First-principles data

ωB97M-V/SMD//B3LYP-D4 with no outer waters predicts that [Zn(C2H3O2)(H2O)5]+ (solvent: water) (octahedral, singlet, ligand bound by 1 carboxyl O; ligand, in any protonation state: acetate) has a Wiberg bond index between Zn and the carboxyl O of the ligand of 0.15, a smallest Zn–O(water) Wiberg bond index (WBI) of 0.10 and a maximum Zn–OH₂ Wiberg bond index of 0.12.